{"formula": "monoclinic HfO2", "case": "Te substituting for O, O site, CN = 3 (Hf), d_avg = 2.08 Å, M = 1 μB (q = +1), 0 μB (q = 0)", "xc": "DD-r2SCAN", "remark": "it has rearranged away from the named sites; one charge is never the lowest (negative U); from an extrapolated curve; such barriers missed their lab check, and real ones can be far lower", "classical barrier for electron capture at charge state +1 (configuration-coordinate diagram) [eV]": 1.08}